{"compound": "Al4V2O9", "space_group": "#165", "method": "DFT-HSE06", "calculated least direct gap [eV]": 2.63}